At the RPBE level, the (0001) surface of Fe₆MgGe₆ [P6/mmm, no. 191] shows an adsorption energy of COOH calculated with the RPBE functional of 0.10 eV, an adsorption energy of HCOO calculated with the RPBE functional of -0.50 eV and a RPBE adsorption energy difference (COOH minus HCOO) of 0.59 eV. According to RPBE, the (111) surface of PdBi2 [Fm-3m] has an adsorption energy of COOH calculated with the RPBE functional of 0.37 eV, an adsorption energy of HCOO calculated with the RPBE functional of -0.39 eV and a RPBE adsorption energy difference (COOH minus HCOO) of 0.76 eV. According to RPBE, the (2 0 1̄) surface of GeAs [C2/m, no. 12] has an adsorption energy of COOH calculated with the RPBE functional of 1.41 eV, an adsorption energy of HCOO calculated with the RPBE functional of 0.89 eV and a RPBE adsorption energy difference (COOH minus HCOO) of 0.52 eV.